With PBEsol, we obtain for an atomically thin sheet of tantalum vanadium sulfide (TaV2S6) (remark: doubtful: the cell and its end members may not have kept one structure) a mixing enthalpy ΔH_mix with respect to TaS2 and VS2 in the same 2D structure of 6.372 meV atom⁻¹.